Computed values

cubic B1 Bi2 Pd6 (Fm-3m), (111) surface plane, 4.8 Å film; vdW-DF2; calculated band gap 0.00 eV
Rb2ScAlF4Cl4 (I4/mmm); GW (G0W0@HSE06); calculated band gap 9.01 eV
tetragonal Sc1 Sn1 Y1 (P4/nmm), (100) surface plane, 10.9 Å film; PBEsol; calculated band gap 0.00 eV
K2NaIrBr6 (C2/m); PBEsol; calculated band gap 1.64 eV
monoclinic Al1 In1 Se2 (C2/c), (100) surface plane, 12.0 Å film; HISS; calculated band gap 0.49 eV
monoclinic La2 O6 Sc1 Ti1 (P2_1/c), (010) surface plane, 5.7 Å film; HSEsol; calculated band gap 1.64 eV
triclinic Re1 S1 Te1 (P-1), atomically thin sheet, 2 layers; r²SCAN+D3(BJ); calculated band gap 1.03 eV
monoclinic Hg4 S1 Te3 (Cm); r²SCAN0 (remark: doubtful); calculated band gap 0.59 eV
Mo2 Nb2 Zr1, (001) slab, about 9 Å thick (on the ordered crystal's own axes), with Ta for the outermost Mo; HSEsol; calculated band gap 0.00 eV
monoclinic Co1 Te1 Y3 (P2_1/m), (110) surface plane, 10.4 Å film; HSE06; calculated band gap 0.00 eV
hexagonal As1 Pd2 Te1 (P-6m2); HSE06; calculated band gap 0.00 eV
monoclinic Ag1 La1 Se3 Sr1 (P2_1/m), (010) surface plane, 8.5 Å film; HSE06; calculated band gap 2.47 eV
monoclinic In1 Pd1 (C2/m), (100) surface plane, 6.6 Å film; HSE06; calculated band gap 0.00 eV [experiment: bulk In1 Pd1 (B2, Pm-3m): band gap 0 eV (a metal, no gap)]
triclinic Bi1 Br4 Te2 (P-1), atomically thin sheet, 2 layers; HSE06+D3; calculated band gap 1.57 eV
trigonal Co3 Mo2 Nb2 (P3m1); HSE06; calculated band gap 0.00 eV
monoclinic Al1 Ge1 Se1 (C2/m); HSE06+D3(BJ); calculated band gap 1.43 eV